formula & symmetry & case & theory & remark & result \\
\hline
gaseous ReF4⁻ & - & triplet, anion of: rhenium tetrafluoride & PBE0-D3(BJ)//ωB97X-D3(BJ) & a ground state's spin is unsure & E$_{el}$(quintet) − E$_{el}$(triplet) -0.10 eV \\
gaseous WMe3⁻ & - & triplet, anion of: trimethyltungsten & PBE0-D3(BJ)//ωB97X-D3(BJ) & the singlet is spin-contaminated, so the true gap is probably about twice this & singlet–triplet electronic energy gap (E$_S$ − E$_T$) 0.51 eV \\
monomeric TMA on germanium(100)-(2×1) with one H atom on each dimer atom & - & molecular adsorption, coverage 0.78 nm⁻² & rev-vdW-DF2//r2SCAN+rVV10 & not checked against measurements & adsorption energy relative to ½ Al2Me6 -0.07 eV \\
Pca2_1 ZrO$_2$ (010) slab in vacuum (6 cation layers) & - & polarization axis c, lattice free to relax in plane, areas based on the as-cleaved geometry, adsorbate-free & one-shot HSE06 on r2SCAN+rVV10 orbitals and geometries & not checked against measurements & surface energy (mean of both faces) 1.73 J m⁻²; ΔE vs. bulk monoclinic (P21/c) 544.1 meV per cation; total energy of the corresponding bulk phase relative to the bulk m-phase (P21/c) 62.4 meV per cation \\
SiH$_2$/RuAl(110) adsorption system with a bare substrate & - & coverage 1.00 per nm², reacted: split into SiH (on Ru) and H (on Ru), 1 Si-H bond opened & vdW-DF2 & the same calculation in r2SCAN+rVV10 missed its lab check; other products may be lower & reactive chemisorption energy, gas-phase reference (negative = exothermic) -3.42 eV \\
elementary step *Si$_2$H$_6$ → 2 *SiH$_3$ on Mo(110) in the presence of 2.7 preadsorbed N(CH$_3$)$_2$ species per nm² & - & slab cell with a surface area of 1.12 nm² & optB88-vdW//rev-vdW-DF2 & the same calculation in rev-vdW-DF2 missed its lab check on clean surfaces' barriers; only an estimate, as no saddle converged; a reactant or product has no intact minimum & reverse activation barrier from the separately adsorbed products 3.87 eV; energy of the activated complex relative to the reactant in the gas phase -0.36 eV \\
gas-phase dissociative electron attachment e⁻ + Cu(thd) → Cu⁻ + thd & - & thd: 2,2,6,6-tetramethyl-3,5-heptanedionato & ωB97M-V//ωB97X-D3(BJ) & not checked against measurements & 0 K thermochemical limit for the reaction 2.37 eV \\
the reaction NO* → N* + O* on Ru(10-15) & - & - & r2SCAN+rVV10//rev-vdW-DF2 & the same calculation in rev-vdW-DF2 missed its lab check & E$_{TS}$ − E$_{IS}$, with the adsorbed reactant as initial state 0.05 eV \\
N$_2$O on a-Al$_2$O$_3$ with 7.2 F per nm² & - & molecular adsorption, coverage 0.90 nm⁻² & r2SCAN+rVV10 & one small patch, and a learned potential made the glass; the surface is metastable, as it has a lower form & surface distortion energy 0.15 eV; ΔE$_{def}$ of the adsorbate 0.03 eV; interaction energy of the strained adsorbate and surface in the distortion/interaction analysis -0.78 eV; nonlocal correlation contribution to the adsorption energy (dispersion) -0.13 eV; change in vibrational zero-point energy (ZPE) due to adsorption 0.03 eV; highest harmonic vibrational frequency of the adsorbate 2369 cm^-1 \\
diamond cubic Si & - & O–Ge defect pair (O$_{i}$–Ge$_{Si}$), 0 charge state, slightly distorted from Cs to C1 symmetry & HSE06 at r2SCAN's lattice & - & average distance between the defect O and its 2 neighbouring Si atoms in a supercell of 64 lattice sites sampled at a single k-point 1.613 Å \\
the 180° domain wall on (31-40) in wurtzite BeO & - & an IDB* with a kink every 3½ cells, whose step moves those kinks, at -2% biaxial strain across the polar axis & r²SCAN & not checked against measurements & DW energy 258.3 mJ/m²; Peierls energy barrier for one-step translation of the whole domain wall 160.2 mJ/m²; ΔP across the domain wall 260.1 μC/cm2 \\
Ti5Si3 & P63/mcm & Ru migration by the vacancy mechanism, on Ti's site, paired with a vacancy of Ti, rich limits set by the pure elements or spontaneous vacancies, ignoring other compounds & r²SCAN & this method missed its lab check; diffusion in real samples may be far faster & diffusion activation energy at the equilibrium vacancy concentration under Ti-rich conditions 5.80 eV; diffusion activation energy at the equilibrium vacancy concentration under Si-rich conditions 4.50 eV \\
polar orthorhombic (Pca21) HfO2 with Sr on 6.25% of the cation sites and compensating vacancies on 3.12% of the O sites & - & (001) film at 0% biaxial strain, one quasi-random Hf30Sr2O62 cell & r²SCAN & not checked against measurements & a-axis lattice constant 5.274 Å; unit-cell parameter b 5.036 Å; c 5.110 Å \\
a-In–Ga–Zn–O with cation ratio In:Ga:Zn = 1:3:2 & - & In atom (neighbours O at 2.04, 2.07, 2.11, 2.15 and 2.34 Å; nearest metal Ga at 3.25 Å; 5.06 Å from the defect) at an O vacancy (charge +1; the missing O was bonded to 1 In and 2 Zn; nearest metals In at 2.0 Å, Zn at 2.0 Å, Zn at 2.5 Å, In at 3.4 Å and In at 3.4 Å) & HSE06 on r2SCAN geometries & a learned potential made the glass; this form is never the stable one in HSE06 & spin-up minus spin-down s-electron count in the atomic PAW sphere 0.001 electrons; atomic p spin population (PAW sphere) 0.000 electrons; local d spin magnetization in the PAW sphere 0.000 electrons \\
substitutional Ir at the Ni site 0.2 Å below the Al/Ni-terminated NiAl(110) surface & - & - & RPBE on rescaled rev-vdW-DF2 geometries & the same calculation in rev-vdW-DF2 missed its lab check on pure metals & substitution energy of Ir for Ni relative to solid Ir and ferromagnetic bulk Ni -0.63 eV; segregation energy relative to the equivalent site 4.2 Å below the surface (negative if this site is favored) -0.17 eV \\
cubic AlSb & F$\bar{4}$3m & 30° Shockley partial, Burgers vector 1/6⟨112⟩, line along ⟨110⟩, glide plane (111), core structure: glide set, with its core atoms paired along the line, dipole array with cores 21 Å apart & r²SCAN & not checked against measurements & d$_{min}$(Al-Sb) at the Sb core 2.63 Å; length of the most extended aluminum–antimony bond at the antimony core 2.77 Å; Sb–Sb bond distance in the Sb core 2.93 Å \\
the gas-phase dissociative ionization e⁻ + BMe(OH) → B(OH)⁺ + CH3 + 2 e⁻ & - & - & PBE0-D3(BJ)//ωB97X-D3(BJ) & not checked against measurements & 0 K thermochemical limit for the reaction 12.10 eV \\
clean Cu(100) surface & - & C atom (in C3H9Si; bonded to 3 H and Si; one of 3 alike) of the adsorbed product of the step SiMe3(NMe2) → SiMe3* + NMe2*, at a coverage of 0.99/nm² & PBEsol ΔSCF on r2SCAN+rVV10 geometries & not checked against measurements; the product may have lower forms & C 1s core-level shift vs. C bound to 3 H and Si in gas-phase DMATMS after adding the work function of the adsorbate-free surface -1.32 eV \\
rutile O$_2$Ti & P4$_2$/mnm & Na interstitial (Na$_{i}$), each chemical potential set to the energy per atom of the pure element & r2SCAN with HSE06 band edges & a lower state may be missing; not checked against measurements & E$_{form}$ (E$_F$ at midgap) -0.26 eV; energetically most favorable charge state, Fermi level halfway between VBM and CBM 1 e \\
shorted SrRuO$_3$(001)/PbTiO$_3$(001)/SrRuO$_3$(001) MFM stack (tetragonal P4mm ferroelectric, SrO electrode termination) & - & 17 cation planes thick, ending in TiO2, cubic perovskite SrRuO3 strained to fit the film, abrupt single-domain model, with Hf in place of all the outermost cations at its top interface, polarized toward the top interface & LDA on r2SCAN+rVV10 geometries & not checked against measurements; sensitive to spin; a band edge is near the Fermi level in r2SCAN+rVV10, so carriers may spill into the film; sensitive to spin in the reference capacitor; carriers spilled into the film in r2SCAN+rVV10, so barriers and fields reflect a pinned band edge, not the interface in the reference capacitor & top-interface n-type SBH change from its stoichiometric value 0.04 eV \\
4H-SiC:P (P63mc, [P] = 1.0×10²¹ cm⁻³, 2.08% of Si sites) & - & neutral dopant in a periodic supercell, quasi-cubic site with 4 C neighbors, undoped r2SCAN lattice parameters, 3m site symmetry, without SOC & HSE06 on r2SCAN geometries & not checked against measurements; another form is close in energy, and other methods may prefer it & M$_{rms}$·V$_{cell}$ for dopant scattering of electrons (q = 1.18 Å⁻¹, states 0.00 eV from E$_c$) 19 eV Å³ \\
metathesis reaction Rh(CH$_2$CHCH$_2$)$_3$ + BCl$_3$ → Rh(CH$_2$CHCH$_2$)$_2$Cl + BCl$_2$CH$_2$CHCH$_2$ in the gas phase & - & - & transition-state theory with Eckart tunneling on PBE0-D3(BJ)//ωB97X-D3(BJ) & not checked against measurements; overstated, as the saddle lies below the reactants & log₁₀ of the rate coefficient in cm³ molecule⁻¹ s⁻¹ at 100 °C in the high-pressure limit -14.1; log₁₀ of the rate coefficient in cm³ molecule⁻¹ s⁻¹ at 200 °C in the high-pressure limit -14.5; log₁₀ of the rate coefficient in cm³ molecule⁻¹ s⁻¹ at 300 °C in the high-pressure limit -14.7; log₁₀ of the rate coefficient in cm³ molecule⁻¹ s⁻¹ at 400 °C in the high-pressure limit -14.8 \\
single Cu adatom on Ge-substituted Co(0001) (Ge in 1/4 of the top layer) & - & - & RPBE & the added element's arrangement is assumed & shortest interatomic distance to Co at the top of the lowest hopping barrier 2.33 Å; adatom height at the transition state of the easiest hop, relative to the clean surface's outermost atom 1.72 Å; net Bader charge at the saddle point of the lowest-energy hopping path 0.04 e; abs(m$_s$) of the adatom from Hirshfeld partitioning, saddle point of the lowest-barrier hop 0.01 Bohr magnetons \\
amorphous In-Ga-Zn oxide (In:Ga:Zn = 3:2:1) & - & Zn atom (bonded to 5 O; 3.61 Å from the defect) at an O vacancy holding one H (charge -1; as H on metal; the missing O was bonded to 3 In and 1 Ga; nearest metals Ga at 2.0 Å, In at 2.3 Å, In at 2.3 Å, In at 2.8 Å and Zn at 3.5 Å) & r²SCAN & such values missed their lab check; a learned potential made the glass; it may ionize in a larger cell; metals trap two of the electrons, and in HSE06 such forms are almost never as stable as charge +1; includes a lasting rearrangement of the glass & nuclear quadrupole coupling constant C_Q of ⁶⁷Zn 29.4 MHz; η (EFG) 0.82 \\
the gas-phase dissociative ionization e⁻ + SiHMe2 → SiMe2 + H⁺ + 2 e⁻ & - & - & r2SCAN-D4//ωB97X-D3(BJ) & not checked against measurements & 0 K thermochemical limit for the reaction 16.65 eV \\
gas-phase reaction Al(CH3CH(CH3)O)(CH3)2 + Si(OCH3)(OSiH3)3 → Al(OSi(OSiH3)3)(CH3CH(CH3)O)(CH3) + C2H6 & - & second reactant: a molecular model of a methoxy group; surface modeled: silica & ωB97M-V//ωB97X-D3(BJ) & - & Eckart tunneling coefficient of the highest-lying transition state at 100 °C 1.4; Eckart tunneling coefficient of the highest-lying transition state at 200 °C 1.2; Eckart tunneling coefficient of the highest-lying transition state at 300 °C 1.1; Eckart tunneling coefficient of the highest-lying transition state at 400 °C 1.1 \\
gas-phase dissociation TaCl4(dmp)⁻ → TaCl4 + dmp⁻ & - & dmp: 3-dimethylaminopropyl & ωB97M-V//ωB97X-D3(BJ) & not checked against measurements & E$_{diss}$ at 0 K 5.25 eV \\
amorphous Ga$_2$O$_3$ & - & Ga atom (bonded to 5 O; 2.77 Å from the defect) at interstitial H (charge -1; as a hydroxyl; nearest metals Ga at 2.4 Å, Ga at 2.6 Å, Ga at 2.7 Å, Ga at 2.8 Å and Ga at 2.9 Å) & HSE06 on r2SCAN geometries & such values missed their lab check; a learned potential made the glass; metals trap two of the electrons, and in HSE06 such forms are almost never as stable as charge +1; includes a lasting rearrangement of the glass & ⁷¹Ga quadrupole coupling C_Q (eQV_zz/h) 13.6 MHz \\
SiO$_2$/Al$_{0.25}$Ga$_{0.75}$N (polar faces) & - & O atom (bonded to 2 Si at 1.61 to 1.67 Å with an angle of 148°; 1.2 Å into the amorphous SiO2 from the interface at the N face (000-1) of Al0.25Ga0.75N) in a stack & HSE06 & one small model of the interface & net charge on O from ground-state IAO population analysis -0.91 e \\
reaction Ti(CH3CH(CH3)O)4(g) + 2 SiH2Cl2(g) → TiSi2(s) + 4 CH3C(CH3)O(g) + 2 H2(g) + 4 HCl(g) & - & - & RPBE//rev-vdW-DF2 & this method missed its lab check, putting depositions too far uphill & electronic reaction energy ΔE$_r$ 7.24 eV; free energy of reaction, ΔG$_r$, at 200 °C and a partial pressure of 1 bar for each gas 1.62 eV; free energy of reaction, ΔG$_r$, at 300 °C and a partial pressure of 1 bar for each gas 0.62 eV; free energy of reaction, ΔG$_r$, at 400 °C and a partial pressure of 1 bar for each gas -0.39 eV \\
substitutionally doped 2H-MoSe$_2$ (P63/mmc, P on Se, site fraction 6.25%, N_P = 2.0×10²¹ cm⁻³) & - & layered bulk crystal, periodic neutral dopants, pristine r2SCAN+rVV10 cell, no SOC & LAK on r2SCAN+rVV10 geometries & not checked against measurements & Fermi level depth below the valence band maximum (undoped host, rigid-band approximation, same hole concentration) 0.464 eV; density of states at the Fermi energy for a rigid-band model of the pristine host with equal hole density 1.3e+22 per eV per cm³ \\
gaseous MoF5(NH2) & - & name: amidopentafluoromolybdenum & binary-encounter-Bethe (BEB) theory on Hartree-Fock orbitals with an ωB97M-V threshold & not checked against measurements; Hartree-Fock's electronic state may differ from DFT's & total ionization cross section at an incident electron energy of 12 eV 0.0212 Å²; total ionization cross section at an incident electron energy of 15 eV 0.235 Å²; total ionization cross section at an incident electron energy of 20 eV 0.961 Å²; total ionization cross section at an incident electron energy of 30 eV 3.99 Å²; total ionization cross section at an incident electron energy of 50 eV 7.52 Å²; total ionization cross section at an incident electron energy of 70 eV 9.12 Å² \\